First-principles data

When the etch step (*Si)2(*SiCl)Si• + SF6(g) → (*Si)2(*SiCl)SiF + SF5(g) (the dangling bond taking F from SF6) on Cl/Si(100)-(2×1) with Cl-Si-Si-Cl dimers (1.18 nm² cell) is calculated with rev-vdW-DF2//r2SCAN+rVV10 (remark: not checked against measurements), the energy change on adsorption of the intact reactant (negative if bound) is -0.22 eV, the energy of the separated products relative to the separated reactants is -1.58 eV, the energy change on forming the adsorbed products from the separated reactants is -1.86 eV and the desorption energy E$_{des}$ of the volatile product is 0.27 eV.